NiIr2Si6 in Immm
functional: DFT (PBE)
bulk modulus: 172 GPa